First-principles data

C10H12S4 (P-1) / r2SCAN+rVV10 / hole mass (at 20° from the normal to the bc plane): 1.0 m_e / hole mass (at 20° from [1−10]): 1.5 m_e / hole mass (at 7° from c): 7.9 m_e
Ba3PdAl10O20 (C2/m) / DFT-r2SCAN / hole mass (along c): 1.4 m_e
Am1 Nb1 O4 (P2/c, monoclinic) / DFT-r2SCAN / hole mass (at 21° from [101]): 13 m_e / hole mass (at 19° from [10−1]): 41 m_e
Cd2PdO4 (Pbam) / DFT-r2SCAN / hole mass (along a): 1.1 m_e / hole mass (along c): 1.4 m_e / hole mass (along b): 1.5 m_e